Computed values

Crystal; Space group; System; measured; Method; Remark; Result
corundum (Al2O3); -; Si(Al), net spin 1 μB at charge 0 and 0 μB at charge -1, in a metastable form at charge 0; -; HISS; "it has rearranged away from the named sites; one charge is never the lowest (negative U); this method missed its lab check"; "charge-state transition level (0/1-) referenced to the VBM 6.48 eV; charge-state transition level (0/1-) under the CBM 2.96 eV"
NO-substituted 1T-SnS2 single layer, NO on the S sublattice, free-standing; -; -; -; dielectric-dependent range-separated hybrid r2SCAN; "the same atoms are lower as another defect; such values missed their lab check"; "charge-state transition level (1+/0) referenced to the VBM 1.08 eV; charge-state transition level (1+/0) under the CBM 2.50 eV; Fermi-level position of the +1/0 charge-state transition, with the vacuum level as zero -6.95 eV"
zinc-blende GaSb; -; O(Sb), net spin 1 μB at charge 0 and 0 μB at charge -1, in a metastable form at charge -1; -; HSE06 hybrid DFT; one charge is never the lowest (negative U); "charge-state transition level (0/1-) referenced to the VBM 0.51 eV; charge-state transition level (0/1-) under the CBM 0.26 eV"
ordered Hf0.5Zr0.5O2; Pc; Mg(Hf)-W(Hf) associate, an ordered alloy, in its lowest form at each charge; -; HSE06 hybrid DFT; "its two charges lie on unlike sites or axes; not checked against measurements"; "charge-state transition level (0/1-) referenced to the VBM 3.45 eV; shift per unit pressure of the (0/-1) defect level measured from the valence band edge, ET − EV 1 meV/GPa; pressure derivative of the (0/-1) level depth below the conduction-band minimum 10 meV/GPa"
zinc-blende SiC; -; W(Si), net spin 1 μB at charge +1 and 2 μB at charge 0; SiC (4H, P63mc): defect level below the conduction band 1.45 eV (for W, deep donor (+/0), approximate optical photoionization threshold, photo-induced absorption threshold); r2SCAN meta-GGA; this method missed its lab check; "charge-state transition level (1+/0) referenced to the VBM 1.38 eV; charge-state transition level (1+/0) under the CBM 0.34 eV"
ordered AlSb0.5As0.5; P-4m2; Mn(i), an ordered alloy; -; HSE06 hybrid DFT; "a lower state may be missing; spin-orbit coupling matters here, and is left out; less sure for a partly filled d or f shell; this method missed its lab check"; "charge-state transition level (2+/1+) referenced to the VBM 0.85 eV; charge-state transition level (2+/1+) under the CBM 0.49 eV"
alpha-quartz SiO2; P3221; Al on Si's site next to Sn on Si's site, net spin 1 μB at charge 0 and 0 μB at charge -1; -; DD-r2SCAN; the pair isn't bound at some charges; "charge-state transition level (0/1-) referenced to the VBM 3.28 eV; charge-state transition level (0/1-) under the CBM 7.30 eV"
rhombohedral LaAlO3; R-3c; Bi on Al's site; -; HSE06 hybrid DFT; "spin-orbit coupling matters here, and is left out; r2SCAN misplaces the host's 4f levels; the host's gap may be too narrow"; "charge-state transition level (2+/0) referenced to the VBM 2.96 eV; charge-state transition level (2+/0) under the CBM 2.51 eV"
O adatom on a freestanding SnO monolayer; -; -; -; dielectric-dependent range-separated hybrid r2SCAN; "at one charge the adatom has sunk in, nearly as a split interstitial; such values missed their lab check"; "charge-state transition level (0/2-) referenced to the VBM 3.37 eV; charge-state transition level (0/2-) under the CBM 2.25 eV; Fermi-level position of the 0/-2 charge-state transition, with the vacuum level as zero -3.68 eV"
ordered Mg0.5Zn0.5O; Pmc2_1; Ag(Mg), an ordered alloy; -; G0W0@r2SCAN + r2SCAN relaxation energies; "less sure for a partly filled d or f shell; the host's gap may be too narrow; not converged with the cell's size; not checked against measurements"; charge-state transition level (0/1-) referenced to the VBM 2.10 eV
cubic Sc2O3; -; Re(Sc), on the 8a site with 6 O neighbours at a mean 2.12 Å; -; HSE06 hybrid DFT; "spin-orbit coupling matters here, and is left out; less sure for a partly filled d or f shell; a charge may not be stable; the host's gap may be too narrow"; "charge-state transition level (0/1-) referenced to the VBM 5.25 eV; charge-state transition level (0/1-) under the CBM 0.46 eV; charge-state transition level (1-/2-) referenced to the VBM 5.42 eV; charge-state transition level (1-/2-) under the CBM 0.30 eV"
cubic GaAs; -; Si(As)-Vac(As) associate, in its lowest form at each charge; -; HSE06 hybrid DFT; the pair may not be bound; "charge-state transition level (0/2-) referenced to the VBM 1.07 eV; shift per unit pressure of the (0/-2) defect level measured from the valence band edge, ET − EV -54 meV/GPa; pressure derivative of the (0/-2) level depth below the conduction-band minimum 171 meV/GPa"
wurtzite ZnO; P6_3mc; Co(Zn), net spin 4 μB at charge +1 and 3 μB at charge 0; -; DD-r2SCAN; -; "charge-state transition level (1+/0) referenced to the VBM 1.44 eV; charge-state transition level (1+/0) under the CBM 1.91 eV"
Ta3N5; Cmcm; Sc(Ta), on the 4c site with 6 N neighbours at a mean 2.08 Å; -; G0W0@r2SCAN + r2SCAN relaxation energies; "less sure for a partly filled d or f shell; not converged with the cell's size; not checked against measurements"; charge-state transition level (3+/2+) referenced to the VBM 0.51 eV
YAl3N4; Cm; Pd(Y), an ordered alloy; -; G0W0@r2SCAN + r2SCAN relaxation energies; "less sure for a partly filled d or f shell; a charge may not be stable; an unsure finite-size correction; the host's gap may be too narrow; not converged with the cell's size; not checked against measurements"; charge-state transition level (2-/3-) referenced to the VBM 3.73 eV
zircon (ZrSiO4); -; Li(Si); -; DD-RSH-CAM; "not converged with the cell's size; the carriers may be the host's own; a charge may not be stable"; "charge-state transition level (3+/2+) referenced to the VBM 1.64 eV; charge-state transition level (3+/2+) under the CBM 6.36 eV"